crystal & symmetry & functional & result \\
\hline
TbTiGe & P4/nmm & DFT (r2SCAN) & terbium 5d density of states at the Fermi energy per eV per terbium atom 0.50; titanium 3d density of states at the Fermi energy per eV per titanium atom 0.45; germanium 4s density of states at the Fermi energy per eV per germanium atom 0.003; germanium 4p density of states at the Fermi energy per eV per germanium atom 0.10 \\
gadolinium nickel oxide GdNi2O4 & No. 227 & r2SCAN+U & gadolinium 5d density of states at the Fermi energy per eV per gadolinium atom 0.065; gadolinium 4f density of states at the Fermi energy per eV per gadolinium atom 0.043; nickel 3d density of states at the Fermi energy per eV per nickel atom 0.47; oxygen 2p density of states at the Fermi energy per eV per oxygen atom 0.63 \\
intermetallic MoNiIr2 & No. 59 & DFT (r2SCAN) & molybdenum 4d density of states at the Fermi energy per eV per molybdenum atom 0.40; nickel 3d density of states at the Fermi energy per eV per nickel atom 0.83; iridium 5d density of states at the Fermi energy per eV per iridium atom 0.62 \\
barium europium uranium oxide Ba2EuUO6 & No. 14 & DFT (r2SCAN) & barium 5d density of states at the Fermi energy per eV per barium atom 0.030; europium 5d density of states at the Fermi energy per eV per europium atom 0.004; europium 4f density of states at the Fermi energy per eV per europium atom 4.71; uranium 6d density of states at the Fermi energy per eV per uranium atom 0.011; uranium 5f density of states at the Fermi energy per eV per uranium atom 5.57; oxygen 2p density of states at the Fermi energy per eV per oxygen atom 0.037 \\
Pd2Se3 & C2/m & DFT (r2SCAN) & palladium 4d density of states at the Fermi energy per eV per palladium atom 0.28; selenium 4p density of states at the Fermi energy per eV per selenium atom 0.32 \\
ordered Mg0.5Zn1.5Zr & No. 123 & DFT (r2SCAN) & zirconium 4d density of states at the Fermi energy per eV per zirconium atom 1.25; zinc 3d density of states at the Fermi energy per eV per zinc atom 0.015 \\
intermetallic La8CoRuRh2 & No. 10 & DFT (r2SCAN) & lanthanum 5d density of states at the Fermi energy per eV per lanthanum atom 0.82; lanthanum 4f density of states at the Fermi energy per eV per lanthanum atom 0.077; cobalt 3d density of states at the Fermi energy per eV per cobalt atom 0.24; ruthenium 4d density of states at the Fermi energy per eV per ruthenium atom 0.14; rhodium 4d density of states at the Fermi energy per eV per rhodium atom 0.13 \\
Sr3Al2SbO9 & No. 164 & DFT (r2SCAN) & strontium 4d density of states at the Fermi energy per eV per strontium atom 0.027; aluminum 3p density of states at the Fermi energy per eV per aluminum atom 0.004; antimony 5s density of states at the Fermi energy per eV per antimony atom 0.00; antimony 5p density of states at the Fermi energy per eV per antimony atom 0.004; oxygen 2p density of states at the Fermi energy per eV per oxygen atom 0.36 \\